Q: What does DFT-r2SCAN give for a Si dangling bond (backed by two N and one O) with added Cl near the interface of Si2N2O on Si(001) (3.4 Å into the amorphous Si2N2O from interface 2) (remark: one site in one model; shallow levels aren't counted; a lower structure may be missing)?
A: The most stable charge state over the full Si bandgap is 0.00 e.

Q: What does DFT-r2SCAN give for interstitial oxygen near the interface between Si4O5N2 and Si(001) (0.5 Å into the amorphous Si4O5N2 from interface 1, bonded to 2 Si at charge 0) (remark: one site in one model; shallow levels aren't counted; the defect moves or rebonds away from this site)?
A: The most stable charge state over the full Si bandgap is 0.00 e.

Q: What does DFT-r2SCAN give for interstitial hydrogen near the interface between Al2O3 and Si(001) (0.0 Å into the amorphous Al2O3 from interface 2, the lower (001) face of Si against Al2O3, bonded to 1 Si at charge +1, bonded to 1 Si at charge -1) (remark: one site in one model; shallow levels aren't counted)?
A: The most stable charge state over the full Si bandgap is -1 e.

Q: What does DFT-HSE06 give for a Si dangling bond (backed by three O) with Sb in place of the Si near the interface of nitrided SiO2 on Si(001) (a-SiO2 side of interface 1, d = 5.9 Å) (remark: one site in one model; shallow levels aren't counted)?
A: The most stable charge state over the full Si bandgap is 0.00 e.

Q: What does DFT-HSE06 give for an N dangling bond (backed by two Si) with added H near the interface of Si3N4 on Si(001) (0.1 Å into the amorphous Si3N4 from interface 2) (remark: one site in one model; shallow levels aren't counted; a lower structure may be missing)?
A: The most stable charge state over the full Si bandgap is 0.00 e.

Task: estimate the DFT-r2SCAN result for a Si dangling bond (backed by three Si, a centre of the Pb family) with added H near the interface of HfO2/SiO2 on Si(110) (0.9 Å into the Si from interface 1, the upper (110) face of Si against SiO2) (remark: one site in one model; shallow levels aren't counted; a lower structure may be missing).
Answer: most stable charge state over the full Si bandgap 0.00 e

Q: What does DFT-r2SCAN give for an O vacancy with added 2 H near the interface of Hf0.5Zr0.5O2/SiO2 on Si(001) (0.1 Angstrom into the amorphous Hf0.5Zr0.5O2 layer from interface 2, the first SiO2–Hf0.5Zr0.5O2 interface) (remark: one site in one model; shallow levels aren't counted; includes a wider rearrangement of the stack)?
A: The most stable charge state over the full Si bandgap is 0.00 e.